DFT (LDA) gives RuPt (11-20) [P-6m2, no. 187] (8.2 Å film) a vacuum work function of 5.3 eV.

DFT-r2SCAN predicts that Cs3Te2Se2 (110) [P-1, no. 2] (13.1 Å film) (remark: doubtful: it includes the strain energy of another functional's geometry) has a surface energy σ of 0.1 J/m².

r2SCAN+rVV10 gives an ultrathin sheet of Sn3CuO4 [Amm2, no. 38] (1 layer) an average distance from each atom to its closest neighbor of 2.046 Å, a height difference Δz between the highest and lowest atoms of 2.418 Å, an a of 3.890 Å and a b of 7.258 Å.

DFT-HSE06 predicts that a slab cut parallel to the (110) plane of RuPdGa2 (about 9 Å thick) has a calculated band gap of 0.0 eV.

rVV10 predicts that Ag2CuAlSn [Fmm2, no. 42] has a mean nearest-neighbour (NN) distance of aluminum for a coordination number of 8 of 2.896 Å.

MACE-MPA-0 (machine-learned potential) gives Hf3Co2Zn3 [P-62m, no. 189] a lowest optical-branch frequency at the BZ center (negative for an imaginary mode) of 70.54 cm^-1.

DFT-PBEsol gives a neutral Au antisite on the Ga site (next to 4 Au and 6 Cu) in Au3Cu7Ga4 [P-1, no. 2] (28-atom cell, from the pure elements) an E_form of 0.3 eV.

RPA@r2SCAN gives MgBeC [F-43m, no. 216] an E_mix (ref. Mg2C and Be2C, both Fm-3m) of 231.5 meV per atom.

DFT-HSE06 gives HgZn2S2Se (11-20) [P3m1, no. 156] (6.0 Å film) a calculated band gap of 2.5 eV.

DFT-HSE06 gives a neutral O vacancy in La4Cu4O4SSe3 [P4mm] (32-atom cell) a calculated maximum bandgap in the neighbourhood of the Fermi energy of 1.385 eV and a calculated HOMO-LUMO energy gap ΔE_HL of 1.030 eV.

DFT-HSE06 predicts that the (100) surface of AcOBr [P4/nmm] (4.3 Å film) has a calculated band gap of 5.3 eV.

DFT-HSE06 gives the (001) surface of BiTeS [C2/m] (11.3 Å film) a calculated smallest valence-to-conduction band gap at the same k-point of 0.998 eV.